With r²SCAN, we obtain for SrGe6N8 (Imm2) (remark: signs depend on the cell's orientation) a piezoelectric matrix element e15 (stress-charge form) of -1.45 C/m2, a piezoelectric matrix element e24 (stress-charge form) of 0.06 C/m2, a piezoelectric matrix element e31 (stress-charge form) of -1.10 C/m2, a piezoelectric matrix element e32 (stress-charge form) of -0.11 C/m2 and a piezoelectric matrix element e33 (stress-charge form) of -1.36 C/m2.
Calculations on orthorhombic Sb2Se3 (Pnma) with r2SCAN+rVV10 yield a Sb phonon band center of 99 1/cm and a Se phonon band center of 127 1/cm.
With r2SCAN+rVV10, we obtain for SbP5 (Cm, #8) (remark: without LO-TO splitting) a highest-frequency Γ mode without LO–TO splitting of 458 1/cm.
Calculations on ordered TiGe0.125Si0.875 (P-1, #2) with r²SCAN yield a Ti phonon band center of 247 1/cm, a Ge phonon band center of 204 1/cm and a Si phonon band center of 341 1/cm.